DFT results

Task: estimate the PBEsol+DMFT result for BaVPO6 (space group P312).
Answer: calculated E$_{gap}$ 2.00 eV

Task: estimate the HISS result for La$_{3}$Bi$_{6}$Sb$_{2}$As (space group C2/m).
Answer: calculated E$_{gap}$ 0.00 eV

Task: estimate the DD-r2SCANH result for cinnabar (HgS) (space group P3$_{2}$21) ((10$\bar{1}$0) in-plane biaxial strain of -3%).
Answer: calculated E$_{gap}$ 2.12 eV
In experiments on unstrained HgS (cinnabar (alpha), P3121), the band gap is 2.1 eV (direct).

Q: What does optPBE-vdW give for Ca2Ga2Se5 (space group P-3m1) (on the lattice of Ca2Al2Se5)?
A: The calculated E$_{gap}$ is 0.00 eV.

Q: What does HISS give for WCuSe$_{2}$ (space group P6$_{3}$mc)?
A: The calculated E$_{gap}$ is 0.00 eV.

Task: estimate the LC-ωPBE+SOC result for K$_{2}$CaPbBr$_{6}$ (space group R3).
Answer: calculated E$_{gap}$ 8.65 eV

Task: estimate the HSEsol+SOC result for Sr$_{2}$Ag$_{3}$In (space group Cm) (at 2 GPa).
Answer: calculated E$_{gap}$ 0.00 eV

Q: What does HSE06 give for YGa$_{4}$N$_{5}$ (space group I4/m)?
A: The calculated E$_{gap}$ is 2.48 eV.

Task: estimate the r2SCANh result for VNIBr3 (space group P-1).
Answer: calculated E$_{gap}$ 1.79 eV

Q: What does HSE06 give for ordered In$_{0.5}$Al$_{0.5}$Sb (space group R3m) (+0.8% strain applied along the [11$\bar{2}$0] axis)?
A: The calculated E$_{gap}$ is 1.00 eV.

Task: estimate the HSE12 result for Pt$_{2}$Pd$_{2}$Hg (space group Immm).
Answer: calculated E$_{gap}$ 0.00 eV

Task: estimate the HSE12s result for VCuPd$_{2}$ (space group I$\bar{4}$m2).
Answer: calculated E$_{gap}$ 0.00 eV